We ran BEEF-vdW on the (010) surface of NbPtSi [Pnma] (9.5 Å film) and found that its DOS within ~0.2 eV of E_F is 0.753 states/eV per atom. When a (010) slab of iron palladium antimonide (FePdSb4) [P2_1/c, #14] (film 6.4 angstroms in thickness) is calculated with r2SCAN+rVV10 (remark: doubtful: the cells may differ in a second way, such as a distortion that only some of them made, so their differences needn't come from the stated change), the DOS within ~0.2 eV of E_F is 0.412 states/eV per atom. When a (110) slab of Fe3Pt2Pd intermetallic [P4/mmm, #123] (film 7.6 angstroms in thickness) is calculated with MS-PBEl, the DOS within ~0.2 eV of E_F is 0.864 states/eV per atom, the near-E_F spin polarization is -52.71 % and the maximum site-projected spin moment is 3.262 μ_B. When a (010) slab of strontium silver germanide (Sr2Ag2Ge) [C2/c, #15] (film 8.9 angstroms in thickness) is calculated with r2SCAN, the DOS within ~0.2 eV of E_F is 0.422 states/eV per atom. We ran HSE06 on the (001) surface of SrIrIn2Ga2 [Pmma] (7.3 Å film) (remark: doubtful) and found that its DOS within ~0.2 eV of E_F is 0.759 states/eV per atom. When a (100) slab of NiAg2Al4 intermetallic [I4mm, #107] (film 5.7 angstroms in thickness) is calculated with HSEsol (remark: doubtful: the cells may differ in a second way, such as a distortion that only some of them made, so their differences needn't come from the stated change), the DOS within ~0.2 eV of E_F is 0.307 states/eV per atom. When the (10-10) surface of Sc3Pd2In3 [P-62m] (6.4 Å film) is calculated with optB88-vdW, the DOS within ~0.2 eV of E_F is 0.932 states/eV per atom. We ran BLYP on a (11-20) slab of cesium platinum fluoride (CsPtF6) [R-3m, #166] (film 4.0 angstroms in thickness) and found that its DOS within ~0.2 eV of E_F is 1.856 states/eV per atom. When a (001) slab of hafnium cobalt silicide (HfCoSi) [Pnma, #62] (film 10.5 angstroms in thickness) is calculated with BEEF-vdW, the DOS within ~0.2 eV of E_F is 0.870 states/eV per atom. When the (100) surface of Nb5Pd2 [I4/mmm] (8.2 Å film) is calculated with r2SCAN, the DOS within ~0.2 eV of E_F is 1.005 states/eV per atom. We ran r2SCAN-L on a (110) slab of MgZrRhZn intermetallic [F-43m, #216] (film 4.5 angstroms in thickness) and found that its DOS within ~0.2 eV of E_F is 1.141 states/eV per atom. When a (100) slab of Ca2Ag intermetallic [I4/mcm, #140] (film 14.8 angstroms in thickness) is calculated with HSE06, the DOS within ~0.2 eV of E_F is 0.667 states/eV per atom. We ran r2SCAN on Co5Al intermetallic [P-62m, #189] and found that its DOS within ~0.2 eV of E_F is 0.607 states/eV per atom, its near-E_F spin polarization is -53.98 % and its maximum site-projected spin moment is 1.833 μ_B. We ran r2SCAN on Sc4PdIn3 [P4/mmm] and found that its DOS within ~0.2 eV of E_F is 0.657 states/eV per atom. When a (010) slab of ordered Ge2.5Si1.5C [Imm2, #44] (film 5.4 angstroms in thickness) is calculated with r2SCAN, the DOS within ~0.2 eV of E_F is 0.241 states/eV per atom. We ran HSE06 on a (11-20) slab of Nb2CSi [P6_3/mmc, #194] (film 6.4 angstroms in thickness) and found that its DOS within ~0.2 eV of E_F is 0.363 states/eV per atom. We ran vdW-DF3-opt1 on the (100) surface of BaCoSi2 [Pmmn] (7.7 Å film) and found that its DOS within ~0.2 eV of E_F is 0.879 states/eV per atom. When a slab model of the (010) surface of TaPd6Cu5 intermetallic (t_film ≈ 12 Å, surface ∥ parent {110}_tet, Ni replacing the outermost Cu) is calculated with r2SCAN, the DOS within ~0.2 eV of E_F is 0.471 states/eV per atom, the near-E_F spin polarization is -37.04 % and the maximum site-projected spin moment is 0.947 μ_B. We ran vdW-DF3-opt2 on a (110) slab of Sc3Pd2 intermetallic [P4/mmm, #123] (film 9.2 angstroms in thickness) and found that its DOS within ~0.2 eV of E_F is 0.997 states/eV per atom. We ran vdW-DF on TiBi4 intermetallic [P4/mcc, #124] (remark: doubtful) and found that its DOS within ~0.2 eV of E_F is 0.699 states/eV per atom. When the (100) surface of Ta4MoC4 [I4/m] (3.5 Å film) is calculated with r2SCAN, the DOS within ~0.2 eV of E_F is 0.740 states/eV per atom. When a nanosheet of tungsten molybdenum oxide (WMo2O8) [P-3m1, #164] (1 monolayer) is calculated with r2SCAN+rVV10, the DOS within ~0.2 eV of E_F is 0.248 states/eV per atom. When a (100) slab of CuInSn intermetallic [P4/nmm, #129] (film 9.0 angstroms in thickness) is calculated with N12 (remark: doubtful), the DOS within ~0.2 eV of E_F is 0.346 states/eV per atom. When a slab model of the (10-10) surface of cobalt nickel germanide (CoNiGe) (film thickness ~11 Å, plane indexed on the ordered lattice, Ir replacing the outermost Co atoms) is calculated with BEEF-vdW (remark: doubtful), the DOS within ~0.2 eV of E_F is 0.976 states/eV per atom, the near-E_F spin polarization is -12.38 % and the maximum site-projected spin moment is 0.709 μ_B. When a (101) slab of titanium tantalum silicide (TiTaSi) [P4/nmm, #129] (film 9.6 angstroms in thickness) is calculated with r2SCAN, the DOS within ~0.2 eV of E_F is 0.899 states/eV per atom. We ran LDA on a (0001) slab of TaZn3 intermetallic [P6_3/mmc, #194] (film 15.5 angstroms in thickness) and found that its DOS within ~0.2 eV of E_F is 0.580 states/eV per atom. We ran PBEsol on a (001) slab of YAu2 intermetallic [I4/mmm, #139] (film 13.4 angstroms in thickness) and found that its DOS within ~0.2 eV of E_F is 0.603 states/eV per atom. We ran HSE06 on a (11-20) slab of Sc4Zn3Al intermetallic [R-3m, #166] (film 7.0 angstroms in thickness) and found that its DOS within ~0.2 eV of E_F is 0.648 states/eV per atom. We ran TM on Hf3Se4Te2 [C2/m, #12] and found that its DOS within ~0.2 eV of E_F is 0.081 states/eV per atom. When a (101) slab of cobalt germanide (CoGe2) [I4/mcm, #140] (film 3.8 angstroms in thickness) is calculated with r2SCAN, the DOS within ~0.2 eV of E_F is 0.750 states/eV per atom. When a (100) slab of zirconium iridium arsenide (ZrIrAs) [Imm2, #44] (film 4.1 angstroms in thickness) is calculated with mBEEF, the DOS within ~0.2 eV of E_F is 0.826 states/eV per atom. We ran r2SCAN+SOC on a (100) slab of IrPdZnSn intermetallic [I-4m2, #119] (film 6.2 angstroms in thickness) and found that its DOS within ~0.2 eV of E_F is 0.475 states/eV per atom.